First-principles data

Task: estimate the HSE06 result for SrCuAuO4 (C2/c).
Answer: calculated minimum direct band gap 2.42 eV, ρ 7.53 g/cc and energy relative to competing phases 19 meV atom⁻¹

Q: What does r2SCAN give for NaAg2MgZnGa3S8(101) surface (P2)?
A: The surface energy per unit area is 0.5 J/m^2.

Q: What does band alignment (HSE06, as a correction to r²SCAN+rVV10) give for CaMg2Mn2(CN2)5(-211) surface (P-1)?
A: The minimum band offset relative to CdTe (HSE06) is -0.58 eV, the HSE06 valence band offset (hole barrier) from CdTe at the most stable surface is -0.58 eV and the HSE06 conduction band offset relative to CdTe for the most stable surface is 3.08 eV.

Task: estimate the NEVPT2 result for ZnTaAsO6 (P312).
Answer: Ni(II) ³T2 crystal-field band energy 0.68 eV, position of the ³A_2(³F) → ³T_1(³F) band of Ni²⁺ 1.17 eV and E(³T_1(P)) of Ni²⁺ 2.91 eV

Task: estimate the r2SCAN result for Ag3TaO4 (C2/c).
Answer: ρ 8.49 g/cc, energy relative to competing phases 40 meV atom⁻¹ and cohesive energy of the solid 4.90 eV/atom

Q: What does r²SCAN+rVV10 give for the (0001) surface of Cd2Sn3S8 (R-3m)?
A: The semi-local DFT ionization potential (IP) is 6.72 eV and the electron affinity (semilocal DFT) is 5.62 eV.

Q: What does r2SCAN give for Sr3YScO6 (R-3c)?
A: The ΔH_f is -3.4 eV/atom.

Task: estimate the HSE06 result for NaAgAl2(CO3)2(OH)4 (C2/m).
Answer: calculated VBM–CBM gap 5.1 eV

Task: estimate the derived from PBEsol, and from the RPA on the lowest face (on RPBE's orbitals, with PBEsol's relaxation) result for ZrTiSi (I4/mmm).
Answer: product of shear modulus and interatomic spacing divided by the surface energy in the random phase approximation 8.5

Task: estimate the r²SCAN+rVV10 result for Zn3WO6(001) surface (P-421m).
Answer: semi-local DFT ionization potential (IP) 9.88 eV and electron affinity (semilocal DFT) 7.57 eV

Task: estimate the r2SCAN result for CeTh7O16 (Fmmm).
Answer: K_0 198 GPa

Q: What does r2SCAN give for CrVO4-type InPO4 (Cmcm)?
A: The ρ is 4.78 g/cc, the energy relative to competing phases is -60 meV atom⁻¹ and the cohesive energy of the solid is 5.11 eV/atom.
Experiment gives InPO4 (Cmcm) a density of 4.9 g/cm³ (orthorhombic, 298 K).

Q: What does PBE0 give for Tl11CuPa4F32 (Cm)?
A: The ΔH_f is -2.9 eV/atom.

Task: estimate the r²SCAN+rVV10 result for Y2Si2O7 (P21/m).
Answer: magnetic moment per atom 0.0 μB/atom

Task: estimate the r²SCAN+rVV10 result for Li2ZnSe2 (Pmn21).
Answer: ρ 3.94 g/cc, energy relative to competing phases 38 meV atom⁻¹ and cohesive energy of the solid 3.21 eV/atom

Q: What does r2SCAN give for Ca5Re6O24 (C2)?
A: The ΔH_f is -2.3 eV/atom.

Q: What does RPBE give for Y4Ga2O9(11-1) surface (P21/c)?
A: The chlorine adsorption energy calculated with the RPBE functional is -0.69 eV.

Q: What does r2SCAN give for Li2NiZnSb2 (Pna21)?
A: The rigidity modulus is 22 GPa and the modulus of elasticity is 59 GPa.

Q: What does r2SCAN give for Mg2PdCu (Fm-3m)?
A: The V/N is 15 A^3/atom.

Task: estimate the r2SCAN result for Ni6Cu3Ga2Si (Immm).
Answer: V/N 11 A^3/atom

Q: What does HSE06 give for Be5Sb2Te4 (I-4m2)?
A: The calculated minimum direct band gap is 1.60 eV and the calculated band-gap energy (incl. SOC) is 0.70 eV.

Q: What does r²SCAN+rVV10 give for CsSn7Se8S6 (R-3)?
A: The rigidity modulus is 9 GPa and the modulus of elasticity is 23 GPa.

Q: What does r2SCAN give for Ti5Al7(001) surface (C2/m)?
A: The surface energy per unit area is 1.4 J/m^2.

Task: estimate the r2SCAN result for Y3Ni13Ru2 (Cmmm).
Answer: magnetic moment per atom 0.4 μB/atom

Q: What does r²SCAN+rVV10 give for W4SiTe8 (F-43m)?
A: The magnetic moment per atom is 0.0 μB/atom.

Task: estimate the DD-r²SCANH with spin-orbit coupling result for SrCa2GeS4 (Cm).
Answer: DD-r2SCANH minimum direct gap minus fundamental gap 0.00 eV

Task: estimate the HSE06 result for La3Y5O12 (Pm).
Answer: ΔH_f -3.6 eV/atom

Task: estimate the r2SCAN result for Y3BiN2 (Immm).
Answer: ρ 6.81 g/cc, cohesive energy of the solid 5.63 eV/atom and total DOS at the Fermi energy 0.013 per eV per atom

Task: estimate the r2SCAN result for Sr4La12Ni16Sn29Sb3(001) surface (Cmm2).
Answer: r²SCAN adsorption energy of H -0.22 eV, adsorption energy of CO calculated with the r²SCAN functional -0.43 eV and r2SCAN adsorption energy of H relative to that of CO 0.21 eV

Q: What does r2SCAN give for BaSrTi2O6 (Fm-3m)?
A: The calculated VBM–CBM gap is 2.2 eV.
In experiments on Ba0.5Sr0.5TiO3 (alloy, Pm-3m), the optical gap is 3.2 eV (film, spin-coated at 8000 rpm on Si(100), annealed 850 C, reflectance Tauc plot).

Task: estimate the r2SCAN result for ScTiN (F-43m).
Answer: ΔH_f -1.4 eV/atom

Q: What does r²SCAN+rVV10 give for Pd29Se4 (P4mm)?
A: The area-weighted mean surface energy from the Wulff construction is 0.95 J/m^2, the area fraction of the dominant facet family in the Wulff shape is 58 %, the equilibrium crystal shape (ECS) flatness is 3.11, the elongation of the Wulff shape is 1, the equilibrium morphology sphericity is 0.75 and the E_f of a 5 nm nanoparticle is 0.083 eV/atom.